DFT results

compound & case & theory & remark & result \\
\hline
symmetric Σ59 [112̄] (71̄3) tilt grain boundary of fcc-Au & - & RPBE & the same calculation in r2SCAN missed its lab check; a lower structure may exist & grain boundary energy 0.362 J/m² \\
one Y atom on suspended single-layer 1T-SnS₂ with a closest-spaced pair of V_S, one per face & at its deepest site & r2SCAN+rVV10 & - & distance from the sheet's mid-plane 0.23 Å; Bader charge of Y 1.98 e; shortest Y-S distance 2.67 Å; shortest Y-Sn distance 3.40 Å \\
the reaction AlH(CH3CH(CH3)O)* → AlH* + CH3CH(CH3)O* on Al-terminated γ-TiAl(110) & - & rev-vdW-DF2 & this method puts whole depositions too far uphill & reaction energy (each species adsorbed separately) 0.20 eV \\
alpha-Al₂O₃ & vacancy–N complex (V_{O}–N_{O}), charge +1 & DFT-r2SCAN & - & Bader charge of Al (mean over 2 atoms 1.6 Å from the defect's centre) 2.46 e; Bader charge of O (one atom 2.2 Å from the defect's centre) -1.68 e; Bader charge of Al (one atom 2.3 Å from the defect's centre) 2.50 e; Bader charge of O (mean over 2 atoms 2.4 Å from the defect's centre) -1.69 e; Bader charge of Al (one atom 2.5 Å from the defect's centre) 2.48 e; Bader charge of O (mean over 2 atoms 2.9 Å from the defect's centre) -1.68 e \\